DFT results

| crystal | case | functional | Ir-C distance in the transition state (breaking bond) [Å] | magnitude of the transition state's imaginary frequency (rigid slab) [cm-1] | net Bader charge on the adsorbate in the transition state [e] | zero-point correction to the forward barrier [eV] |
|---|---|---|---|---|---|---|
| the reaction IrCp(CO)2* → Ir(CO)2* + (Cp)* on Ir(111) precovered with 5.6 CO per nm² | 1.61 nm² cell | rev-vdW-DF2 | 2.44 | 193 | -0.15 | -0.04 |